{"compound": "α-cristobalite SiO2(101) with a single-silanol density of 4.9 nm⁻²", "system": "band of the O-H stretch of hydrogen-bonded OH bonded to Si (the lower in wavenumber of 2 such; one mode per cell) at the reacting site after the step O-Hf(C5H5)(NMe2)2* → O-HfH(C5H5)(NMe2)* + MeN=CH2 (earlier: HfCp(NMe2)3 binds at O-H and loses NMe2 as HNMe2), A_cell = 1.6 nm²", "method": "rev-vdW-DF2", "remark": "such values missed their lab check in r2SCAN+rVV10; the product may have lower forms", "harm. freq. [cm-1]": 3345}
{"compound": "pristine Ru(0001) slab", "system": "band of the skeletal bend at C bonded to O, two Ru and W (mixed with the skeletal bend at Ru bonded to C, O and 9 Ru; the 3rd highest in wavenumber of 3 such; one mode per cell) at the reacting site after the step W(CO)6 → W(CO)5* + CO*, A_cell = 1.0 nm²", "method": "rev-vdW-DF2", "remark": "such values missed their lab check in r2SCAN+rVV10; the product may have lower forms", "harm. freq. [cm-1]": 349}
{"compound": "otherwise H-saturated Si(110) surface", "system": "band of the symmetric Si-Cl stretch of Cl bonded to Si (mixed with the Si-Si stretch of Si bonded to three Cl and Si; the higher in wavenumber of 2 such; one mode per cell) at the reacting site after the step SiCl4(g) → SiCl3* + Cl* (at two bonded surface atoms (bare Si and bare Si)), A_cell = 1.3 nm²", "method": "GGA-PBEsol", "remark": "the product may have lower forms", "harm. freq. [cm-1]": 520}
{"compound": "clean (-111) surface of HfO2 in the monoclinic phase", "system": "band of the rock of CH3 bonded to Si (the highest in wavenumber of 3 such; 3 modes per cell) at the reacting site after the step SiMe3Cl → SiMe3* + Cl*, A_cell = 1.3 nm²", "method": "rev-vdW-DF2", "remark": "such values missed their lab check in r2SCAN+rVV10; the product may have lower forms", "intensity-weighted band center in the harmonic approximation [cm-1]": 837}
{"compound": "α-BeO", "system": "F–H complex (F_O–H_i), charge -2, Cs symmetry, local vibrational mode: the 2nd highest of 3", "method": "r2SCAN meta-GGA", "harm. freq. [cm-1]": 1948, "harmonic vibrational frequency (104-site supercell, single k-point) [cm-1]": 1923, "ω_harm (defect H → D) [cm-1]": 1409}
{"compound": "β-Si3N4(0001) with 6.0 NH2/nm² and 6.0 NH/nm²", "system": "band of the scissor of NH2 bonded to Si (one mode per cell) at the reacting site before the step N-H* + N-HfCl3* → (N)2HfCl2* + HCl (earlier: HfCl4 binds at N-H and loses Cl as HCl), A_cell = 1.5 nm²", "method": "GGA-PBEsol", "remark": "such values missed their lab check in r2SCAN+rVV10", "harm. freq. [cm-1]": 1475}
{"compound": "pristine Mo(110) slab", "system": "band of the rock of CH3 bonded to N (the 2nd highest in wavenumber of 4 such; one mode per cell) at the reacting site before the step NMe2* + H* → HNMe2 (earlier: HNMe2 dissociates at a bond to H), A_cell = 1.1 nm²", "method": "r2SCAN+rVV10", "remark": "such values missed their lab check in r2SCAN+rVV10", "harm. freq. [cm-1]": 1122, "harmonic frequency with H replaced by D [cm-1]": 915}
{"compound": "pristine W(110) slab", "system": "band of the W-O stretch of O bonded to Mo and three W (mixed with the Mo-O stretch of O bonded to Mo and three W; the 2nd highest in wavenumber of 3 such; 2 modes per cell) at the reacting site after the step MoO2Cl* → MoO2* + Cl* (earlier: MoO2Cl2 dissociates at its bond to Cl), A_cell = 1.1 nm²", "method": "GGA-PBEsol", "remark": "such values missed their lab check in r2SCAN+rVV10; other bonds also changed, which the equation doesn't show; the product may have lower forms", "intensity-weighted band center in the harmonic approximation [cm-1]": 397}